Calculated properties

rev-vdW-DF2 gives the reaction PhEt* → cyclo[C(CHCH3)CHCHCHCHCH]* + H* on Mo(110) (PhEt: ethylbenzene) (remark: not checked against measurements) a surface reaction energy ΔE, each adsorbate in its own cell of -0.70 eV. rev-vdW-DF2//r²SCAN+rVV10 predicts that the reaction O-[C6H15Si]* + MoCl5 → O-MoCl4* + [C6H15Si]Cl at a full inhibitor layer of butyl(dimethylamino)dimethylsilane (bound by SiMe2(nBu)(NMe2) + H* → SiC6H15* + C2H7N; 2.7 per nm²), less one molecule per cell, on amorphous Al2O3 with 7.2 OH per 100 Å² of surface (in-plane cell area 1.11 nm²) (remark: not checked against measurements; one patch of a glass that a learned potential made; the reference layer relaxed to a lower form; the slab has a lower form) has an energy of the adsorbed products relative to the separated reactants of -1.23 eV and a ΔEr for non-interacting reactants going to non-interacting products of -1.07 eV. r²SCAN+rVV10 predicts that the etch step *GaCl2 + *N + HF(g) + HF(g) → *GaCl2-F + *N-H + HF(g) (HF splitting its H-F bond over GaCl2 and N, with a second HF as the proton's relay) on GaN(0001), with three Cl for every four top Ga atoms (1.05 nm² slab cell) (remark: not checked against measurements; other bonds change too; the polar slab has an unscreened field; the product isn't quite the equation's) has an energy change of reaction, separated reactants to products after desorption of 0.50 eV and a reaction energy before product desorption, relative to the separated reactants of 0.29 eV. optB88-vdW//r²SCAN+rVV10 predicts that the reaction [C5H7O2]* + Hf(NMe2)4 → NMe2* + [C5H7O2]Hf(NMe2)3* (Hf(NMe2)4 = tetrakis(dimethylamido)hafnium) at a full inhibitor layer of acetylacetone (enol) (bound by Hacac + OH* → C5H7O2* + H2O; 3.1 per nm²), less one molecule per cell, on amorphous Ta2O5 with 4.7 OH per 100 Å² of surface (in-plane cell area 1.27 nm²) (remark: not checked against measurements; one patch of a glass that a learned potential made; other bonds change too; the slab has a lower form) has an energy of the adsorbed products relative to the separated reactants of -2.28 eV. RPBE//rev-vdW-DF2 predicts that CH3NH2* → CH3* + NH2* on Si-terminated Mo3Si(110) (remark: not checked against measurements) has a surface reaction energy ΔE, each adsorbate in its own cell of -0.45 eV. RPBE//rev-vdW-DF2 gives the elementary step CH3N(CH3)CH2C(CH2)O* + O* → CH3N(CH3)CHC(CH2)O* + OH* on Cu(111) (remark: not checked against measurements) a surface reaction energy ΔE, each adsorbate in its own cell of -0.29 eV. r²SCAN+rVV10//rev-vdW-DF2 gives the reaction cod* + O* → cyclo[CH2CH2CHCHCH2CHCHCH]* + OH* on Rh(211) (cod: 1,5-cyclooctadiene) (remark: not checked against measurements; the slab's lower magnetic state isn't used) a surface reaction energy ΔE, each adsorbate in its own cell of -0.63 eV. r²SCAN+rVV10 predicts that the reaction [C4H9S]* + MoO2Cl2 → Cl* + [C4H9S]MoO2Cl* at a full inhibitor layer of butanethiol (bound by BuSH → C4H9S* + ½ H2; 5.7 per nm²), less one molecule per cell, on clean (0001) surface of ruthenium (in-plane cell area 1.57 nm²) (remark: not checked against measurements) has an energy of the adsorbed products relative to the separated reactants of -2.97 eV. rev-vdW-DF2 predicts that the reaction Ir(chd)* → Ir* + chd* on Ir(111) (chd: 1,3-cyclohexadiene) (remark: this method puts whole depositions too far uphill) has a surface reaction energy ΔE, each adsorbate in its own cell of 0.49 eV. ωB97M-V//r²SCAN+rVV10 predicts that the reaction GeH2* → Ge* + H2(g) (elimination from an adsorbed fragment; the group's H leaves with one of its own H atoms) bridging neighbouring atoms of two dimers in one row (Ge and Ge) on germanium monolayer on silicon (001)-(2×1), hydrogen-passivated away from the reaction site (in-plane supercell area 2.36 nm²) (remark: not checked against measurements) has a reaction energy to the separated products of 0.73 eV, a reaction energy, final state = products on the surface before desorption of 0.70 eV and an energy cost of desorbing the gaseous product from the surface of 0.03 eV. rev-vdW-DF2 predicts that SiCl3OH(a) → SiCl2OH(a) + Cl(a) on the (110) face of CsCl-prototype RuSi terminated by both Ru and Si (remark: not checked against measurements) has a surface reaction energy ΔE, each adsorbate in its own cell of -0.84 eV. optB88-vdW//r²SCAN+rVV10 gives the reaction Hf(NMe2)4 → Hf(NMe2)3* + NMe2* (Hf(NMe2)4 = tetrakis(dimethylamido)hafnium) at a full inhibitor layer of iodoethane (bound by EtI → C2H4* + I* + ½ H2; 2.7 per nm²), less one molecule per cell, on clean (110) surface of tungsten (in-plane cell area 1.48 nm²) (remark: not checked against measurements; the inhibitors move aside, over an unknown barrier; the reference layer relaxed to a lower form) an energy of the adsorbed products relative to the separated reactants of -0.47 eV. r²SCAN+rVV10//rev-vdW-DF2 gives the reaction SiH2N(CH3)2* → SiHN(CH3)2* + H* on Si-terminated NiSi2(111) (remark: not checked against measurements) a surface reaction energy ΔE, each adsorbate in its own cell of -0.23 eV. r²SCAN+rVV10//rev-vdW-DF2 gives the reaction CHNHC* → CNHC* + H* on Ni(111) (remark: not checked against measurements) a surface reaction energy ΔE, each adsorbate in its own cell of 0.17 eV. r²SCAN+rVV10 predicts that the reaction Si-O + H2 → Si-H + H-O of one molecule with one Si-O bond in amorphous SiO2 network (average of 3 typical bonds) (remark: this method missed its lab check on reaction energies; a learned potential made the glass) has a net reaction energy E_rxn (reference: molecule in vacuum and empty glass matrix, negative values favorable) of 1.50 eV. optB88-vdW//rev-vdW-DF2 gives Al(N(CH3)2)F* → AlF* + N(CH3)2* on the Al/Ir-terminated IrAl(110) surface (remark: this method puts whole depositions too far uphill) a surface reaction energy ΔE, each adsorbate in its own cell of 0.58 eV.